Formula	Symmetry	Functional	Formation energy per atom [eV per atom]
Ni₄Cu₅Sn₃	No. 156	MACE-MPA-0 (machine-learned potential)	0.0